At the r²SCAN+rVV10 level, a neutral Ge atom on Si's site in clean Si(001)-(2×1) under +1.5% biaxial strain (surface cell area 2.44 nm²) (remark: this method missed its lab check) shows an E_seg, 9th → 6th layer (negative if favorable) of 0.00 eV.